Task: estimate the DFT (r2SCAN) result for Sc4MgAg5 (space group P4/mmm).
Answer: density of states at the Fermi level 0.65 per eV per atom

Q: What does DFT (r2SCAN) give for sodium cerium plutonium sulfide (NaCePu2S4) (space group P2/m, #10)?
A: The density of states at the Fermi level is 0.45 per eV per atom.

Task: estimate the DFT (r2SCAN) result for the Sc-Co-Ag compound Sc4CoAg (space group F-43m, #216).
Answer: density of states at the Fermi level 1.11 per eV per atom

Q: What does DFT (r2SCAN) give for the Sr-Ag compound SrAg (space group Cmcm, #63)?
A: The density of states at the Fermi level is 0.61 per eV per atom.

Q: What does DFT (r2SCAN) give for Ba3Pt2 (space group R-3c)?
A: The density of states at the Fermi level is 0.52 per eV per atom.

Q: What does DFT (r2SCAN) give for Ag12Sb4S13 (space group I-43m, #217)?
A: The density of states at the Fermi level is 0.85 per eV per atom.

Task: estimate the DFT (r2SCAN) result for calcium iridium silicide (CaIr4Si2) (space group P4_2/mnm, #136).
Answer: density of states at the Fermi level 0.53 per eV per atom

Q: What does DFT (r2SCAN) give for the Ca-Pd-Ga-Al compound Ca2PdGa3Al4 (space group P-4m2, #115)?
A: The density of states at the Fermi level is 0.27 per eV per atom.

Q: What does r2SCAN+rVV10 give for the Ba-Ni compound BaNi (space group P6_3/mmc, #194)?
A: The density of states at the Fermi level is 0.67 per eV per atom.

Task: estimate the DFT (r2SCAN) result for magnesium gold antimonide (MgAu5Sb) (space group P4/mmm, #123).
Answer: density of states at the Fermi level 0.38 per eV per atom

Q: What does DFT (r2SCAN) give for the Rh-Ir compound Rh5Ir (space group Cmmm, #65)?
A: The density of states at the Fermi level is 1.12 per eV per atom.

Q: What does r2SCAN+rVV10 give for Au2BiSb3 (space group R-3)?
A: The density of states at the Fermi level is 0.39 per eV per atom.